According to DFT (PBE), Ge2SiN4 [Imma] (-3% biaxial strain in the (001) plane) has an average volume per atom of 9.3 A^3/atom.
At the PET-MAD-S 1.6 (machine-learned potential) level, Ti2InC [P63/mmc] (+2.25% uniaxial strain along [11-20]) shows an average volume per atom of 15.2 A^3/atom.
At the WC level, CsRbSCl6 [P4/nmm] shows an average volume per atom of 27.6 A^3/atom.
At the DFT (r2SCAN) level, Al2AgCo [P4/mmm, no. 123] (remark: doubtful: it includes the strain energy of another functional's geometry) shows a heat of formation of -0.31 eV atom⁻¹.
At the DFT-LDA level, a two-dimensional (2D) nanosheet of MoSe2 shows a VBM depth below vacuum of 5.57 eV.
At the DFT (r2SCAN) level, LiAgF4 [P21/c] (+4.5% uniaxial strain along [100]) (remark: doubtful) shows an average electron effective mass of 3.63 m_0.
According to DFT (PBEsol), AlGa2In3N6 [Cm, no. 8] has a heat of formation of -0.38 eV atom⁻¹.
According to r²SCAN+rVV10, InP (uniaxial strain ∥ [111]: -1%) has a calculated Eg of 1.06 eV. When unstrained InP (cubic, F-43m) is measured, the band gap is 1.34 eV (293 K).
According to HSE06@PBE, B2 CsCl has a calculated Eg of 6.49 eV. Experimentally, CsCl (Pm-3m) has a band gap of 8.3 eV.
According to DFT (PBEsol), rock-salt NaBr [Fm-3m] has a calculated Eg of 4.06 eV. As measured, it has a band gap of 7.7 eV (single crystal).
According to GFN1-xTB (tight binding), In2Ga2As3Bi [P3m1, no. 156] has an average volume per atom of 28.4 A^3/atom.
At the DFT (r2SCAN) level, AlGa2SbAs2 [Cm, no. 8] shows an a-axis lattice constant of 13.66 angstrom, a unit-cell edge length b of 4.123 angstrom, a lattice constant c of 5.824 angstrom, a crystal density of 4.898 g/cm³, a ⟨dNN⟩ of 2.486 angstrom and a conventional unit cell angle β of 115.1 °.
According to DFT (PBEsol), W3Ta2Ge5Si5 [Cm, no. 8] has an a-axis lattice constant of 8.098 angstrom, a unit-cell edge length b of 4.645 angstrom, a lattice constant c of 12.26 angstrom, a crystal density of 10.81 g/cm³, a ⟨dNN⟩ of 2.641 angstrom and a conventional unit cell angle β of 109.3 °.
According to DFT (r2SCAN), Ta2ZnO6 [P4_2/mnm, no. 136] (remark: doubtful: it includes the strain energy of another functional's geometry) has a heat of formation of -2.78 eV atom⁻¹.
At the DFT (PBEsol) level, TiZrO4 [P2_1/m, no. 11] shows an average volume per atom of 11.3 A^3/atom.
According to PBE+U+D3(BJ)-ATM, InCu2ScO4 [P-3m1, no. 164] (remark: doubtful) has a harmonic mean of the directional hole effective masses of 2.157 m_0.